{"compound": "O vacancy near the amorphous Al2O3/amorphous SiO2 interface", "system": "6.1 Å into the amorphous SiO2 from interface 1, total charge 0, reaction: among the atoms of Si-Si + H2O, a step that breaks O-H and forms Si-H", "method": "r2SCAN+rVV10", "remark": "one path at one site in one model; may include a change elsewhere in the stack; not checked against measurements", "energy of the final state with respect to the neutral site plus free H2O [eV]": -4.13}